First-principles data

* gas-phase reaction AsMe2(hmds) → AsMe2 + hmds, hmds: bis(trimethylsilyl)amido: a collision-limit estimate on CCSD(T)//PBE0-D3(BJ) (remark: not checked against measurements) log10 of an upper bound on the high-pressure rate constant in s⁻¹ at 200 °C -11.9, log10 of an upper bound on the high-pressure rate constant in s⁻¹ at 300 °C -6.2, log10 of an upper bound on the high-pressure rate constant in s⁻¹ at 400 °C -2.2